Computed values

formula; system; method; remark; result
H_i near the interfaces of HfO2 with a SiO2 interlayer on Si(001); 4.8 Å into the amorphous HfO2 from interface 2, the first interface of SiO2 with HfO2, bonded to 1 O at charge +1, bonded to 3 Hf at charge -1; HISS; "one site in one model; the same calculation in HSE06 missed its lab check"; transition level above valence band of Si (+1/-1) 0.35 eV
silicon vacancy near the interface between SiO2 and Si(001) in model 2; 2.7 Å into the Si from interface 1; DFT (r2SCAN); "one site in one model; one charge is only metastable; includes a wider rearrangement of the stack; its rebonding leaves an atom further out short of a bond; the same calculation in HSE06 missed its lab check"; transition level above valence band of Si (+2/+1) -0.51 eV
Si dangling bond with two Si back bonds and one O back bond near the Si(001)/HfO2 interface after S addition; 0.5 Å into the Si from interface 1, the upper (001) face of Si against HfO2; HISS; "one site in one model; a metastable level in HSE06; a lower structure may be missing; the passivant also bonds to other atoms; the same calculation in HSE06 missed its lab check"; transition level above valence band of Si (0/-1) 0.31 eV